Calculated properties

## Ti_Cu at the (112)[1-10] symmetric tilt grain boundary in θ-CuAl2, one impurity atom per 0.83 nm²
r2SCAN results
remark: not checked against measurements
solute segregation energy to the energetically preferred site from a substitutional site in bulk CuAl2 (negative if bound): -1.45 eV